{"formula": "WRh₃", "sg": "P6₃/mmc, no. 194", "case": "neutral missing rhodium atom, Rh-rich", "xc": "DFT (r2SCAN)", "energy of formation with atoms fixed at their unrelaxed positions [eV]": 2.69, "total magnetic moment change ΔM [Bohr magnetons]": 0.0}
{"formula": "Cu₂SiS₃", "sg": "Cmc2₁, no. 36", "case": "copper on the silicon site", "xc": "DD-RSH-CAM", "ZPL for capture of a valence-band hole (initial charge state -3) [eV]": 2.82, "structural relaxation energy after a defect of charge -3 captures a hole [eV]": 0.18, "average phonon energy for hole capture in charge state -3 [meV]": 42, "lower-bound Huang-Rhys factor for capture of a hole by the defect with charge -3": 4.2, "classical activation barrier to radiationless hole capture at a centre of charge -3 [eV]": 9.79, "vertical emission energy for radiative hole capture by the -3 state [eV]": 2.64}
{"formula": "VCr₂AlB₄(001) slab", "sg": "Pmmm, no. 47", "case": "half a plane of Al termination above Cr", "xc": "DFT (r2SCAN)", "outward displacement of the outermost Al atoms relative to the slab centre [angstrom]": 0.00}
{"formula": "CuInTeS(111̄) slab", "sg": "Cc, no. 9", "case": "Te termination above In, from the bulk band edges", "xc": "hybrid DFT (HSE06)", "IP [eV]": 5.39}
{"formula": "4H-aluminium nitride", "case": "nitrogen on the aluminum site, site 2a at 0 0 0", "xc": "hybrid DFT (HSE06)", "remark": "further charges may be stable", "(+2/+1) thermodynamic transition level above the valence band edge [eV]": 1.45, "(+2/+1) thermodynamic transition level below the conduction band edge [eV]": 3.85, "(+1/0) thermodynamic transition level above the valence band edge [eV]": 2.20, "(+1/0) thermodynamic transition level below the conduction band edge [eV]": 3.11, "(0/-1) thermodynamic transition level above the valence band edge [eV]": 2.90, "(0/-1) thermodynamic transition level below the conduction band edge [eV]": 2.41}
{"formula": "Sm₂CoScO₆", "sg": "P2₁/c, no. 14", "case": "cobalt on the scandium site, in the growth that favours it most", "xc": "r2SCAN with HSE06 band edges", "energy of defect formation with the Fermi level at the gap centre [eV]": 0.07}
{"formula": "Ca4Al6O13", "sg": "I-43m", "case": "interstitial H, in the growth that favours it most", "xc": "r2SCAN with HSE06 band edges", "energy of defect formation with the Fermi level at the gap centre [eV]": 0.71}
{"formula": "NiIrF6", "sg": "P-31c", "case": "(10-12) surface, ending in 2 F over 2 F, from the bulk band edges", "xc": "DFT (r2SCAN)", "conduction band minimum below the vacuum level [eV]": 6.95}
{"formula": "C₁₆H₁₂CdN₁₀S₂(001) slab", "sg": "P1̄, no. 2", "case": "H termination above CH, H, half a plane of C, half a plane of C, N, C and C", "xc": "r2SCAN+rVV10", "direction-averaged surface stress (tensile positive) [N/m]": 0.0}
{"formula": "calcium carbodiimide (CaCN₂)", "sg": "R3̄m, no. 166", "case": "missing nitrogen atom", "xc": "DD-RSH-CAM", "(+1/0) thermodynamic transition level above the valence band edge [eV]": 4.95, "(+1/0) thermodynamic transition level below the conduction band edge [eV]": 1.30, "(0/-1) thermodynamic transition level above the valence band edge [eV]": 5.57, "(0/-1) thermodynamic transition level below the conduction band edge [eV]": 0.67}
{"formula": "α-trisilicon tetranitride", "sg": "P31c, no. 159", "case": "phosphorus at the silicon position, site 6c at 0.09 0.83 0.29", "xc": "r2SCAN with HSE06 band edges", "remark": "further charges may be stable", "ZPL for capture of a valence-band hole (initial charge state -1) [eV]": 3.90, "structural relaxation energy after a defect of charge -1 captures a hole [eV]": 2.24, "average phonon energy for hole capture in charge state -1 [meV]": 55, "lower-bound Huang-Rhys factor for capture of a hole by the defect with charge -1": 41.2, "classical activation barrier to radiationless hole capture at a centre of charge -1 [eV]": 0.31, "vertical emission energy for radiative hole capture by the -1 state [eV]": 1.66}
{"formula": "SrHg₂O₂Cl₂", "sg": "P2₁/c, no. 14", "case": "nitrogen at the oxygen position, site 4e at 0.33 0.08 1.0", "xc": "r2SCAN with HSE06 band edges", "no. of unpaired e⁻ (charge +2)": 1, "no. of unpaired e⁻ (charge +1)": 0.00, "no. of unpaired e⁻ (charge 0)": 1, "no. of unpaired e⁻ (charge -1)": 0.00}